First-principles data

calcium thioaluminate (I422, tetragonal)
functional: GGA-PBEsol
remark: without LO-TO splitting
top optical phonon: 507 cm-1

ordered Ba0.5Ca0.5AgAs0.25P0.75 (Cm, monoclinic)
functional: PET-MAD-S 1.6 (machine-learned potential)
transverse speed of sound in a polycrystal: 2.467 km/s
elastic Debye temperature: 283.9 K

ordered Hf0.5Ti0.5MoSi2 (Pm, monoclinic)
functional: r²SCAN+rVV10
remark: doubtful: it includes the strain energy of another functional's geometry
energy of formation: -0.52 eV/atom

ordered AgIn0.5Al0.5TeSe (P1, triclinic)
functional: HSE
calculated smallest direct gap: 1.486 eV

In5Ga2As3Sb4 (R3m, rhombohedral)
functional: AM05
calculated band gap: 0.00 eV

MgPd2Cu (Fm-3m, cubic)
functional: r²SCAN
density of states within about 0.2 eV of the Fermi level: 0.172 states/eV per atom
mean Fermi velocity: 10.09 10⁵ m/s

CdCuAg4 (C2/m, monoclinic)
functional: r²SCAN
remark: without LO-TO splitting
top optical phonon: 175 cm-1

Cs3GaF6 (P-1, triclinic)
functional: GGA-PBEsol
static permittivity: 8.7